{"formula": "Ca2CuO2Br2", "case": "Se substituting for Br in a sheet, 1 in 8", "xc": "r2SCAN+SOC", "remark": "doubtful: it includes the strain energy of another functional's geometry", "ΔE_sub [eV]": 2.13}
{"formula": "CdO3S3Zn5", "sg": "P3m1, #156", "xc": "HSE06", "theoretical electronic band gap [eV]": 1.04}
{"formula": "HfO4Zr", "sg": "P-4m2, #115", "case": "substitutional Ta on the Hf site (Ta_Hf), site fraction 1/4", "xc": "PBEsol", "remark": "doubtful", "ΔE_sub [eV]": 3.69}
{"formula": "(010) AlN2Sc surface", "sg": "Pmmn, #59", "case": "film 6.5 angstroms in thickness", "xc": "r²SCAN", "electron affinity [eV]": 2.45}
{"formula": "GeS4Sn", "sg": "P2/m, #10", "xc": "PET-MAD-S 1.6+D3(BJ) (machine-learned potential)", "mean atomic volume [Å^3/atom]": 21.3}
{"formula": "(11-20) C2HfTa surface", "sg": "R-3m, #166", "case": "film 8.0 angstroms in thickness", "xc": "PBEsol", "work function [eV]": 3.76}
{"formula": "(11-20) 1H-AlCaSi surface", "case": "film 4.2 angstroms in thickness", "xc": "r²SCAN", "work function [eV]": 3.86}
{"formula": "(010) C3GeSi4 surface", "sg": "Cm, #8", "case": "film 6.4 angstroms in thickness", "xc": "revPBE", "theoretical direct band gap [eV]": 1.109}
{"formula": "(010) Si2TaY surface", "sg": "Pmc21, #26", "case": "film 5.3 angstroms in thickness", "xc": "RPBE", "remark": "doubtful: it includes the strain energy of another functional's geometry", "surface energy [J m-2]": 1.32}
{"formula": "(100) D022 Ga3Nb surface", "case": "film 3.8 angstroms in thickness", "xc": "WC", "work function [eV]": 3.83}
{"formula": "(101) body-centered tetragonal C surface", "case": "H-terminated 4.3 Å slab", "xc": "PBE", "ionisation energy [eV]": 3.62}
{"formula": "Co2NiAl", "sg": "I4/mmm", "xc": "PBE", "mean atomic volume [Å^3/atom]": 11.4}